According to r2SCAN on HSE06 geometries, the Pt interstitial (Pt$_\text{i}$) in diamond cubic elemental silicon (Fd$\bar{3}$m, No. 227) (charge +1, spin 1/2, about C2h symmetry, nucleus: Si with 4 Si at 2.32 to 2.36 Å, 2.32 Å from the atom with the most spin, mean of 2 alike) (remark: probably depends on the cell's size; the isotropic part lacks core polarization) has a ²⁹Si isotropic hf coupling (A$_{xx}$ + A$_{yy}$ + A$_{zz}$)/3 of 2.37 MHz and an anisotropic HF interaction constant b for ²⁹Si (defined by A∥ = a + 2b) of -0.76 MHz.
According to hybrid DFT (HSE06), a vacant Si site (Vac$_\text{Si}$) in β-trisilicon tetranitride (charge 0, spin 1, about Cs symmetry, nucleus: Si with 4 N at 1.73 to 1.74 Å, 4.38 Å from the atom with the most spin, mean of 2 alike) (remark: the isotropic part lacks core polarization) has a ²⁹Si isotropic hf coupling (A$_{xx}$ + A$_{yy}$ + A$_{zz}$)/3 of -2.11 MHz and an anisotropic HF interaction constant b for ²⁹Si (defined by A∥ = a + 2b) of -0.39 MHz.
According to r2SCAN on HSE06 geometries, a vacancy of Si next to interstitial F in 4H-SiC (P63mc) (4H polytype, charge -1, spin 1, on the hexagonal site of Si, about Cs symmetry, nucleus: Si with 4 C at 1.81 to 1.90 Å, 1.81 Å from the atom with the most spin, mean of 2 alike) (remark: the isotropic part lacks core polarization) has a ²⁹Si isotropic hf coupling (A$_{xx}$ + A$_{yy}$ + A$_{zz}$)/3 of 12.8 MHz and an anisotropic HF interaction constant b for ²⁹Si (defined by A∥ = a + 2b) of 0.22 MHz.
At the PBEsol on HSE06 geometries level, a vacant Si site (Vac$_\text{Si}$) in low quartz (silicon dioxide) (charge -3, spin 1/2, about C1 symmetry, nucleus: Si with 4 O at 1.61 to 1.64 Å, 1.61 Å from the atom with the most spin) (remark: HSE06, which gave the structure, may spread the hole too far; the isotropic part lacks core polarization) shows a ²⁹Si isotropic hf coupling (A$_{xx}$ + A$_{yy}$ + A$_{zz}$)/3 of 32.0 MHz and an anisotropic HF interaction constant b for ²⁹Si (defined by A∥ = a + 2b) of -1.83 MHz.
According to r2SCAN on HSE06 geometries, B on Ge's site next to a vacancy of Si in zinc-blende SiGe (F-43m) (an ordered alloy, charge 0, spin 1/2, about Cs symmetry, nucleus: Si with 4 Ge at 2.40 to 2.41 Å, 2.4 Å from the atom with the most spin, mean of 2 alike) (remark: the isotropic part lacks core polarization) has a ²⁹Si isotropic hf coupling (A$_{xx}$ + A$_{yy}$ + A$_{zz}$)/3 of -11.7 MHz and an anisotropic HF interaction constant b for ²⁹Si (defined by A∥ = a + 2b) of -4.09 MHz.
According to r2SCAN on HSE06 geometries, a Ti dopant on a Si site (Ti$_\text{Si}$) in Si$_2$N$_2$O (disilicon dinitride oxide) (Cmc2$_1$, No. 36) (charge -2, spin 1, about C1 symmetry, nucleus: Si with 1 O at 1.64 Å and 3 N at 1.64 to 1.75 Å, 3.01 Å from the atom with the most spin) (remark: this charge is never the stable one; the ground state is unsure; the isotropic part lacks core polarization) has a ²⁹Si isotropic hf coupling (A$_{xx}$ + A$_{yy}$ + A$_{zz}$)/3 of -16.2 MHz and an anisotropic HF interaction constant b for ²⁹Si (defined by A∥ = a + 2b) of -0.52 MHz.
At the hybrid DFT (HSE06) level, a vacant Hf site (Vac$_\text{Hf}$) in hafnon (hafnium orthosilicate) (charge +1, spin 1/2, about C1 symmetry, nucleus: Si with 4 O at 1.60 to 1.70 Å, 1.7 Å from the atom with the most spin) (remark: the state is in doubt; the isotropic part lacks core polarization) shows a ²⁹Si isotropic hf coupling (A$_{xx}$ + A$_{yy}$ + A$_{zz}$)/3 of 31.7 MHz and an anisotropic HF interaction constant b for ²⁹Si (defined by A∥ = a + 2b) of -0.99 MHz.